compound & space group & experimental value & method & result \\
\hline
Ca$_3$NiGe$_3$ & No. 12 & - & r2SCAN meta-GGA & density 4.32 g/cm³; energy above competing phases 8 meV/atom; cohesive energy 3.90 eV/atom; states at Fermi level 0.36 per eV per atom \\
NaCu$_4$Se$_3$ & No. 123 & - & r2SCAN meta-GGA & density 5.85 g/cm³; energy above competing phases 36 meV/atom; cohesive energy 3.41 eV/atom; states at Fermi level 0.36 per eV per atom \\
calcite-type CrBO$_3$ & - & - & r2SCAN meta-GGA & density 4.26 g/cm³; energy above competing phases -35 meV/atom; cohesive energy 6.16 eV/atom \\
Dion–Jacobson RbCa$_2$Nb$_3$O$_{10}$ & - & - & r2SCAN meta-GGA & density 4.37 g/cm³; energy above competing phases 46 meV/atom; cohesive energy 6.30 eV/atom \\
MnTa$_3$Se$_8$ & No. 164 & - & r2SCAN+rVV10 & density 7.53 g/cm³; energy above competing phases 22 meV/atom; cohesive energy 5.03 eV/atom; states at Fermi level 0.45 per eV per atom \\
NiSc$_7$Br$_{12}$ & No. 148 & - & r2SCAN meta-GGA & density 4.15 g/cm³; energy above competing phases -4 meV/atom; cohesive energy 4.14 eV/atom \\
ScNbSi & No. 62 & - & r2SCAN meta-GGA & density 5.01 g/cm³; energy above competing phases 56 meV/atom; cohesive energy 5.68 eV/atom; states at Fermi level 0.72 per eV per atom \\
rock-salt SrO & No. 225 & density 5.009 g/cm³ (rock salt, 298 K, X-ray density), cohesive energy 5.205 eV per atom & r2SCAN meta-GGA & density 5.01 g/cm³; energy above competing phases -830 meV/atom; cohesive energy 5.29 eV/atom \\